With ωB97X-D3(BJ), we obtain for the gas-phase reaction SiCl(CH3)3 + SiF(OSiH3)3 → SiF(CH3)3 + SiCl(OSiH3)3 (second reactant: a molecular model of a fluoride; surface modeled: silica) a length of the new silicon–fluorine bond in the first reaction product of 1.62 angstrom, a Si–F Mayer bond order in the first product (new bond) of 1.07, a q_Hirshfeld(Si) in product 1 of 0.45 e, a r_Si–Cl (new bond in product 2) of 2.06 angstrom, a Mayer bond order of the new Si-Cl bond in the second product of 1.12 and a q_Hirshfeld(Si) at the reaction site in the second product of 0.57 e.

With optB88-vdW//rev-vdW-DF2, we obtain for the dissociation of adsorbed NCCN into adsorbed CCN and N on Ru(0001) (remark: not checked against measurements) a reaction energy at infinite separation of the adsorbed species of -1.44 eV.

With transition-state theory on rev-vdW-DF2//r2SCAN+rVV10, we obtain for the etch step (*O)3Si(OH) + HF(g) → (*O)2SiF(OH) + *OH (HF breaking the Si-O back bond) on amorphous SiO2 terminated with free OH groups at 1.4 per nm² (initial coordination shell of the reacting Si: 4 O at 1.62, 1.64, 1.64 and 1.66 Å, scissile bond 1.64 Å, supercell area 1.45 nm²) (remark: r2SCAN+rVV10 missed its lab check on barriers; one patch of a glass that a learned potential made; one site of one small amorphous model; the surface is metastable, as it has a lower form) a log10 of the reaction rate per free site in s⁻¹ from the gas phase at 1 Torr and 25 °C of -6.0, a log10 of the reaction rate per free site in s⁻¹ from the gas phase at 1 Torr and 250 °C of -2.6 and a log10 of the reaction rate per free site in s⁻¹ from the gas phase at 1 Torr and 600 °C of -0.8.

Calculations on gaseous MoCl5(OH) (name: pentachloro(hydroxo)molybdenum) with r2SCAN-D4//ωB97X-D3(BJ) (remark: not checked against measurements) yield an IE_v of 10.26 eV, an ionization energy (adiabatic, cation rearranged) of 9.45 eV, a vertical electron affinity of 3.87 eV, an EA (adiabatic) of 4.23 eV and a vertical photodetachment energy of the anion of 4.25 eV.

With r2SCAN+rVV10, we obtain for EtSH adsorbed on β-Si3N4(0001) with 6.0 OH and 6.0 NH per nm² (coverage 0.67 per nm², intact) (remark: not checked against measurements; the surface is metastable, as it has a lower form) an E_ads (negative for stable adsorption) of -0.54 eV.

With r2SCAN+rVV10, we obtain for a freestanding (100)-oriented Hf0.5Zr0.5O2 thin film 6 cation layers thick, cut from the ferroelectric orthorhombic Pca2_1 phase (polar axis c, Hf and Zr in alternate planes, with 1 × (3 O replaced by 2 N) on each face per 26 Å² cell) (remark: not checked against measurements) a polar displacement ratio u_mid/u_bulk (mid-film component along u_bulk) of 88 %, a magnitude of the in-plane cation–anion polar displacement at the film center of 0.256 angstrom and a surface-normal component of the polar displacement at mid-thickness (cations vs. anions, toward the positive face) of 0.003 angstrom.

Calculations on Cl-for-Se substitution in suspended single-layer SnSe with puckered (phosphorene-like) structure with r2SCAN+rVV10 (remark: a shallow level, mostly set by the cell's size; depends on the cell's size; one charge is never the lowest in HSE06 (negative U); such values missed their lab check) yield an E(+/0) - E_VBM of 1.13 eV, an E_CBM - E(+/0) of 0.26 eV and a (+1/0) charge transition level relative to the vacuum level of -3.52 eV.

With DFT-LDA, we obtain for Ce-doped polar orthorhombic ZrO2 (Pca2₁) with Ce on 6.25% of cation sites (0% biaxially strained (111) film, disorder represented by a single Zr30Ce2O64 SQS, concerted polarization flip along the tetragonal pathway) (remark: not checked against measurements) an energy barrier to polarisation reversal, ΔEb of 29.0 meV per formula unit, an energy difference between the reversed and initial states at fixed dopant positions of 2.6 meV per formula unit and a ferroelectric polarization Ps along c, half of the total reversal 2P_s of 53.2 μC cm⁻².

Calculations on a Zn atom (neighbours O at 1.92, 1.92, 1.96 and 2.00 Å; nearest metal Zn at 2.80 Å; 2.57 Å from the defect) at an O vacancy (charge +1; the missing O was bonded to 2 In, 1 Ga and 1 Zn; nearest metals In at 1.7 Å, Ga at 1.8 Å, Zn at 2.6 Å, In at 2.6 Å and Ga at 3.7 Å) in amorphous oxide with a metal composition of In:Ga:Zn = 1:3:2 with LAK on r2SCAN geometries (remark: not checked against measurements; a learned potential made the glass; the isotropic part lacks core polarization; this form is never the stable one in HSE06) yield a Fermi contact term a_iso for ⁶⁷Zn of -10.2 MHz, a smallest-magnitude principal value of the ⁶⁷Zn hyperfine tensor of -9.0 MHz, an intermediate-magnitude ⁶⁷Zn A-tensor principal component of -10.3 MHz and a zinc-67 principal hyperfine parameter A of largest magnitude of -11.2 MHz.

Calculations on an O atom (bonded to 2 In, 1 Ga and 1 Zn; 3.69 Å from the defect) at an O vacancy (charge 0; the missing O was bonded to 2 In and 1 Ga; nearest metals In at 1.4 Å, Ga at 1.7 Å, In at 2.2 Å, Ga at 3.7 Å and Ga at 3.7 Å) in non-crystalline InGaZnO4 with HSE06 on r2SCAN geometries (remark: such values missed their lab check; a learned potential made the glass) yield a ¹⁷O quadrupolar coupling constant C_Q of 2.96 MHz.

Calculations on an O atom (bonded to 3 In; to 4 In without the defect; 3.05 Å from the defect) at interstitial H (charge -1; as a hydroxyl; nearest metals In at 2.6 Å, In at 2.7 Å, In at 2.8 Å, In at 2.9 Å and In at 2.9 Å) in non-crystalline In2O3 with r²SCAN (remark: not checked against measurements; a learned potential made the glass; it may ionize in a larger cell; metals trap two of the electrons, and in HSE06 such forms are almost never as stable as charge +1; includes a lasting rearrangement of the glass; without the cell's charged background, about 0.2 eV higher per unit of positive charge; with the core hole its sign may differ) yield an initial-state ΔBE(O 1s) vs. the O mean in the defect-free film of -0.42 eV and an O 1s binding energy shift in the initial-state approximation, relative to the same atom without the defect of -0.56 eV.

With rev-vdW-DF2, we obtain for C on S's site in free-standing monolayer 2H-MoS2 (remark: such values missed their lab check) an E(0/-) - E_VBM of 1.32 eV, an E_CBM - E(0/-) of 0.41 eV and a (0/-1) charge transition level relative to the vacuum level of -4.84 eV.

With r2SCAN-D4//ωB97X-D3(BJ), we obtain for gaseous NbMe3⁻ (quartet, anion of: trimethylniobium) (remark: the doublet is spin-contaminated, so the true gap may differ much) a doublet–quartet electronic energy gap (ED − EQ) of 0.34 eV.

With PW6B95-D3(BJ)//ωB97X-D3(BJ), we obtain for the reactant complex of the gas-phase ligand exchange Al(CH3)2Cl + Al(CH3)2Cl → Al(CH3)Cl2 + Al(CH3)3 (2S+1 = 1) (remark: not checked against measurements) a H − H(separated reactants) at 298 K of -131.5 kJ/mol.

Calculations on the reaction Ba* + F* + SiI4(g) → BaI* + SiFI3(g) at a top Ba atom (originally bonded to 7 F) on BaF2(111) (1.48 nm² cell) with RPBE//r2SCAN+rVV10 (remark: not checked against measurements) yield an energy change on ligand uptake of -0.59 eV.

With r2SCAN+rVV10, we obtain for HfO2 in the tetragonal P42/nmc phase with 6.25% aluminum and 6.25% niobium substitution on the cation sublattice (0% biaxial strain relative to the polar phase's (001) plane, lowest-energy orientation for this phase, one Hf28Al2Nb2O64 SQS cell) (remark: the tetragonal cell is distorted, and is tetragonal only on average) an average Bader charge per Al atom of 2.59 e, an average Bader charge per Hf atom of 2.73 e, an average Bader charge per Nb atom of 2.88 e and an average Bader charge per O atom of -1.36 e.

With LAK on r2SCAN geometries, we obtain for a Zn atom (bonded to 4 O; 2.42 Å from the defect) at interstitial H (charge -1; as a hydroxyl; nearest metals Zn at 2.4 Å, Ga at 2.5 Å, In at 2.6 Å, In at 2.7 Å and In at 2.8 Å) in amorphous oxide with a metal composition of In:Ga:Zn = 5:1:3 (remark: such values missed their lab check; a learned potential made the glass; metals trap two of the electrons, and in HSE06 such forms are almost never as stable as charge +1) a QCC C_Q for Zn-67 of 24.1 MHz.

Calculations on W(CO)6 adsorbed on bare TiN(100) (1.16 nm² cell) with r2SCAN+rVV10 yield a nearest-neighbor distance from the molecule's C to surface Ti of 2.12 angstrom, a nearest-neighbor distance from the molecule's O to surface Ti of 2.10 angstrom, a max. Δd/d0 of the molecule's W-C bonds on adsorption of 9 % and a Bader net charge of the adsorbate of -1.32 e.

Calculations on the reaction Si(CH3)2(N(C(CH3)(NCH3))(CH3))* → Si(CH3)(N(C(CH3)(NCH3))(CH3))* + CH3* on Ni(111) with harmonic transition-state theory on rev-vdW-DF2 (remark: this method missed its lab check on barriers) yield a decadic logarithm of the forward rate coefficient in s⁻¹ at 200 °C of 5.2, a decadic logarithm of the forward rate coefficient in s⁻¹ at 300 °C of 6.5, a decadic logarithm of the forward rate coefficient in s⁻¹ at 400 °C of 7.4 and a 300 °C reverse rate constant per site at unit coverages, log10(k/s⁻¹) of 5.7.

Calculations on initially clean Si(100)-p(2×2) with buckled dimers after adsorption of 10.2 Cl atoms per nm² (1.18 nm² supercell) with RPBE//r2SCAN+rVV10 (remark: a rebuilt layer, which a real surface needn't reach; r2SCAN+rVV10 missed its lab check on level shifts) yield a surface-modification-induced change in vacuum level relative to the electrostatic potential at the slab center of 0.73 eV.

With PBEsol + Boltzmann transport with a constant mean free path, we obtain for Mo2 S2 Sb1 [P2_1/m, monoclinic] (structure optimized with r2SCAN, axes chosen so that c > a > b) (remark: the same calculation in r2SCAN missed its lab check; so anisotropic that a polycrystal's value can lie far from the mean) an ordinary RH at 295 K (low-field limit, directional average, negative if electron-like) of 4.31 ×10⁻¹⁰ m³/C.

With r²SCAN, we obtain for an O atom (bonded to 3 In; to 3 In and 1 Zn without the defect; 3.04 Å from the defect) at interstitial H (charge -1; as a hydroxyl; nearest metals In at 2.6 Å, In at 2.6 Å, In at 3.2 Å, Ga at 3.3 Å and Zn at 3.7 Å) in amorphous oxide with a metal composition of In:Ga:Zn = 3:1:1 (remark: such values missed their lab check; a learned potential made the glass; metals trap two of the electrons, and in HSE06 such forms are almost never as stable as charge +1) a ¹⁷O quadrupolar coupling constant C_Q of 4.41 MHz and an EFG tensor asymmetry of 0.82.

Calculations on the gas-phase dissociative ionization e⁻ + ZnEt(NH2) → ZnEt⁺ + NH2 + 2 e⁻ with PBE0-D3(BJ)//ωB97X-D3(BJ) (remark: not checked against measurements) yield a thermochemical onset at 0 K of 10.41 eV.

With DD-PBE0, we obtain for Cl occupying the oxygen site in amorphous 1:3:6 In-Ga-Zn oxide (remark: a learned potential made the glass; not checked against measurements; some of its traps are shallow in r2SCAN, and may ionise in a larger cell) a site-to-site standard deviation of the +1/-1 thermodynamic transition level of 0.44 eV.

Calculations on interstitial O in amorphous Ga-Zn oxide (Ga:Zn = 1:2) (at a site where it rests at charge 0 as a peroxide ion, with O bonded to Zn at 1.97 Å, Ga at 2.21 Å, Zn at 2.24 Å, and O bonded to Zn at 1.93 Å, Zn at 2.00 Å, Fermi level at the conduction band minimum, against ½O2) with HSE (remark: a learned potential made the glass; not checked against measurements, and a related check on crystals missed; a single hole may be bound too weakly; one site in one model) yield a ΔEf (charge -1) of 0.26 eV.

With rev-vdW-DF2, we obtain for the reaction Rh(CH2CHCH2)(CO)2(g) + 1/2 NH3(g) → Rh(s) + 5/6 CH3CHCH2(g) + 1/2 HCN(g) + 2 CO(g) + 1/2 H2(g) (remark: this method missed its lab check, putting depositions too far uphill) an electronic energy of reaction of 1.79 eV, a Gibbs free energy change at 200 °C for gaseous reactants and products each at 1 bar of 0.02 eV, a Gibbs free energy change at 300 °C for gaseous reactants and products each at 1 bar of -0.31 eV and a Gibbs free energy change at 400 °C for gaseous reactants and products each at 1 bar of -0.63 eV.

Calculations on an isolated slab of 12 cation layers cleaved from bulk α-Al2O3 (corundum, R-3c) along the (10-10) plane (orientation given for a 4.8 × 4.8 × 13.0 Å bulk cell, each surface carrying 3 adsorbed NH3 per 62 Å²) with PBEsol on r2SCAN+rVV10 geometries (remark: not checked against measurements; sensitive to the arrangement of H) yield a vacuum-level difference ΔE_vac between the two sides (absolute value) of 0.00 eV.

Calculations on an interstitial copper atom in Mg1 O1 (+1 charge state, excluding phonon scattering by free carriers) with PBEsol (partly with r2SCAN force constants) + T-matrix and Boltzmann transport (remark: the same calculation in r2SCAN missed its lab check on dopants that give free carriers; the defect's scattering is probably a little low; may not be converged in the phonon mesh; rough, as an atom is too loosely held to be harmonic) yield a n_defect for a 10% reduction in κL at 300 K of 1.2e+19 cm^-3 and a n_defect for a 50% reduction in κL at 300 K of 1.7e+20 cm^-3.

With rev-vdW-DF2//r2SCAN+rVV10, we obtain for SiH4 adsorbed on Ge(100)-(2×1), with one H on each dimer atom (1.28 nm² cell) (remark: not checked against measurements) an E_ads of the molecule (negative = bound) of -0.19 eV.

With r²SCAN, we obtain for cleavage along the (100) plane of C1 Zr1 [Fm-3m, cubic] (interlayer spacing 2.36 Å at the cut, mixed Zr/C termination on both faces) (remark: not checked against measurements) a relaxed work of separation W_sep in the 1×1 surface cell (both surfaces combined) of 3.43 J/m², a rigid decohesion energy (sum over both surfaces, no relaxation) of 3.58 J/m², a theoretical cohesive strength for rigid-block separation of 26.8 GPa, an opening δ at σ_max of 0.49 angstrom and an unrelaxed work of separation per bond broken of 1.24 eV.

With TASK on r2SCAN geometries, we obtain for diamond (Fd-3m structure) in which nitrogen substitutes for 0.781% of the carbon atoms (1.4×10²¹ impurities per cubic centimeter) (regular array of uncharged dopant atoms, r2SCAN-optimized cell of the undoped host, site point group 3m, spin-orbit effects omitted) (remark: not checked against measurements) a VBM shift upon doping, with host-core alignment of -0.016 eV, a remaining spectral weight at the top of the valence band of 97 %, an atom-projected weight of N at the valence band edge EV of 2.0 %, a VBM exchange splitting ΔEex (minority − majority) of 0.028 eV, a ΔE_CBM (doped minus undoped, host cores aligned) of -0.059 eV and a CBM spectral weight of 81 %.

Calculations on an interstitial nitrogen atom in Al1 Ir1 [Pm-3m, cubic] (in 1 bar NH3 + 1 bar H2, provided no compound precipitates) with PBEsol on rescaled r2SCAN geometries (remark: not checked against measurements; the real crystal is probably full of vacancies, unlike this ideal one) yield a log₁₀ solubility of N (N/host atomic ratio) at 100 °C of -50.1, a log₁₀ solubility of N (N/host atomic ratio) at 400 °C of -26.9 and a log₁₀ solubility of N (N/host atomic ratio) at 800 °C of -15.9.